formula	symmetry	case	method	result
hcp silver	-	substitutional lithium atom, Li doping level: 6.25%	HSE06 hybrid DFT	density of states within about 0.4 eV of the Fermi energy 0.254 states/eV per atom
YMn4Si2 (yttrium manganese silicide)	Cmmm	-	DFT-LDA	density of states within about 0.4 eV of the Fermi energy 0.673 states/eV per atom
intermetallic Ir3Co5Ni2	P3m1	-	r2SCAN meta-GGA	density of states within about 0.4 eV of the Fermi energy 0.995 states/eV per atom; spin polarization near E_F -39.40 %; largest local magnetic moment (spin contribution) 2.000 Bohr magnetons
Hf4C2SbAs	P-6m2	-	WC	density of states within about 0.4 eV of the Fermi energy 0.429 states/eV per atom
Nb3Zn	Pm-3n	neutral Zn-on-Nb antisite, 32-atom cell	DFT (PBEsol)	density of states within about 0.4 eV of the Fermi energy 1.105 states/eV per atom
intermetallic La3Ag3Zn8	C2/m	-	DFT (PBEsol)	density of states within about 0.4 eV of the Fermi energy 0.563 states/eV per atom
TaIr	I41/amd	-	r²SCAN+rVV10	density of states within about 0.4 eV of the Fermi energy 0.515 states/eV per atom
intermetallic Nb2CuZn3	P63/mmc	neutral vacancy on the niobium sublattice, supercell of 36 atoms	BEEF-vdW	density of states within about 0.4 eV of the Fermi energy 0.738 states/eV per atom
intermetallic Nb3Ir	Pm-3n	magnesium dopant on an iridium site, 1 in every 8 substituted	DFT (PBEsol)	density of states within about 0.4 eV of the Fermi energy 0.802 states/eV per atom
intermetallic La3Ag2Al7	R-3m	neutral vacancy on the aluminum sublattice (6-fold site), supercell of 48 atoms	HSE06 hybrid DFT	density of states within about 0.4 eV of the Fermi energy 0.374 states/eV per atom
SnO	-	N substituting for O in a sheet, 12.5% N	DFT (PBEsol)	density of states within about 0.4 eV of the Fermi energy 0.252 states/eV per atom
Ti10Al3Sb3 (titanium aluminum antimonide)	P-62m	neutral argon interstitial, supercell of 32 atoms	r2SCAN meta-GGA	density of states within about 0.4 eV of the Fermi energy 0.705 states/eV per atom